La4OsPb2Y2 in Immm was studied in r2SCAN meta-GGA, where its cell volume per atom equals 31.6 Å³ per atom.
Within r²SCAN linear response, Cu3LiO4 in Cmmm is found to have a spin-wave bandwidth (linear response) of 344 meV, a Weiss constant θ from linear-response J_ij of -225 K and a spin-wave speed c from linear-response exchange parameters of 134.4 km s⁻¹.